Calculated properties

Crystal	Space group	Case	Theory	Remark	Result
non-crystalline In–Ga–Zn oxide with [In]:[Ga]:[Zn] = 3:2:1	-	O atom (bonded to 1 In, 2 Ga and 1 Zn at 1.99 to 2.09 Å), defect-free, quenched sample 8	LAK on r2SCAN geometries	such values missed their lab check; a learned potential made the glass	quadrupole coupling C_Q of ¹⁷O -2.07 MHz
adsorbate-free W(110)	-	surface W atom (bonded to 10 W, and to 2 C and Hf of the adsorbate; 0.3 Å above the adsorbate-free surface's top heavy atom) beside intact adsorbed HfCp(NMe2)3, coverage 0.88 per nm²	PBEsol ΔSCF on r2SCAN+rVV10 geometries	its lab check passed, but had no case like this; partly dissociated, with a bond stretched by over 18%	core-level W 4f7/2 binding energy (from the Fermi level, calibrated to one measured line) 31.57 eV; core-level W 4f7/2 binding-energy shift (relative to the substrate's own line) 0.18 eV
Si-on-Al substitutional defect near the amorphous Al2O3/amorphous SiO2 heterointerface	-	4.9 Å into the amorphous Al2O3 from interface 2, at a site bonded to 5 O	DFT (r2SCAN)	one site in one model; the glass itself may hold the carrier; includes a wider rearrangement of the stack; not converged with the cell's size; the same calculation in HSE06 missed its lab check	transition level above valence band of amorphous Al2O3 (+1/-1) 3.99 eV
monoclinic ZrO2	P21/c	N on O's site next to Sc on Zr's site, charge +1, spin 1/2, on the O site with 3 Zr at a mean 2.09 Å, about C1 symmetry, nucleus: O with 1 N at 1.38 Å, 1 Sc at 2.27 Å and 2 Zr at 2.28 Å, 1.38 Å from the atom with the most spin	r2SCAN on HSE06 geometries	in a test radical the isotropic part was over 25% off the all-electron value	isotropic ¹⁷O hyperfine coupling a -23.3 MHz; axial ¹⁷O hyperfine coupling b (A∥ = a + 2b) -21.4 MHz